DFT results

| Crystal | System | Method | Remark | Result |
|---|---|---|---|---|
| formation of N$_{2}$* and O* from N$_{2}$O* on the Rh(111) slab with EtCp preadsorbed at a surface density of 1.9 nm⁻² | 1.57 nm² of surface per periodic cell | r2SCAN+rVV10//rev-vdW-DF2 | the same calculation in rev-vdW-DF2 missed its lab check on clean surfaces' barriers; no saddle was found on the path; the slab's lower magnetic state isn't used; the clean surface's cell may differ in width | energy of the proposed path's top less that on the clean surface, both relative to the gas -0.51 eV |
| magnesium oxide | defect pair of titanium at the magnesium position and boron at the magnesium position (Ti$_{\mathrm{Mg}}$–B$_{\mathrm{Mg}}$), charge -1, spin 1, about Cs symmetry, nucleus: B with 1 O at 1.35 Å, 1 Ti at 2.17 Å and 2 Mg at 2.51 Å, part of the defect, 2.17 Å from the atom with the most spin | HSE06 | in a test radical the isotropic part was over 25% off the all-electron value | isotropic ¹¹B hyperfine coupling a 101 MHz; axial ¹¹B hyperfine coupling b (A∥ = a + 2b) 13.9 MHz |
| V_O + H near the interface of a-HfO$_{2}$ on a-In$_{2}$O$_{3}$ | 5.4 angstroms inside the HfO$_{2}$ (amorphous) from interface 1 | r2SCAN | one site in one model; the defect moves or rebonds away from this site; a lower structure may be missing; the passivant doesn't stay bonded at the defect; includes a wider rearrangement of the stack; not checked against measurements | passivation reaction energy (negative if exothermic) exchanging atoms with H2 molecules (Fermi level at mid-gap of amorphous In2O3) -1.58 eV |
| amorphous In-Zn mixed oxide with a molar In-to-Zn ratio of 1:3 | Zn atom (bonded to 4 O; 2.86 Å from the defect) at interstitial H (charge +1; as a hydroxyl; nearest metals Zn at 2.3 Å, Zn at 2.4 Å, In at 2.7 Å, Zn at 2.9 Å and Zn at 3.2 Å) | r2SCAN | not checked against measurements; a learned potential made the glass; includes a lasting rearrangement of the glass; without the cell's charged background, about 0.2 eV higher per unit of positive charge; with the core hole its sign may differ | initial-state Zn 1s binding-energy shift (relative to its element's mean in the defect-free film) -0.14 eV; initial-state Zn 1s binding-energy shift (relative to the same atom without the defect) 0.09 eV |
| clean InAs(111)B-(2×2) surface | reaction Al(CH3)3(g) → Al(CH3)2* + CH3* (dissociative adsorption) at two atoms of one trimer (bare As and bare As), cell cross-section 1.92 nm² parallel to the surface | r2SCAN+rVV10 | this method missed its lab check on barriers; other bonds change too | reverse barrier 0.06 eV |
| amorphous phase of In-Ga-Zn-O with 1:1:4 cation stoichiometry | O atom (bonded to 1 In and 2 Zn; 3.34 Å from the defect) at an O vacancy holding one H (charge -1; as H on metal; the missing O was bonded to 1 In and 2 Zn; nearest metals Zn at 1.6 Å, Zn at 1.8 Å, In at 1.8 Å, Zn at 2.8 Å and In at 2.9 Å) | r2SCAN | not checked against measurements; a learned potential made the glass; metals trap two of the electrons, and in HSE06 such forms are almost never as stable as charge +1; without the cell's charged background, about 0.2 eV higher per unit of positive charge; with the core hole its sign may differ | initial-state O 1s binding-energy shift (relative to its element's mean in the defect-free film) -0.36 eV; initial-state O 1s binding-energy shift (relative to the same atom without the defect) -0.10 eV |
| an O vacancy holding two H in amorphous In-Ga-Zn oxide (In:Ga:Zn = 3:1:2) | mean over sites | r2SCAN | a learned potential made the glass; not checked against measurements | lowest single-hop barrier (charge 0, H moves among the metals) 0.68 eV |
| Na_Ti in a-Ti$_{35}$Al$_{15}$N$_{50}$ | site average | r2SCAN | not checked against measurements; a learned potential made the glass; only 1 site gave a value; sites were chosen for an easy hop of the host's atom | barrier to hop into a neighbouring Ti vacancy 0.21 eV |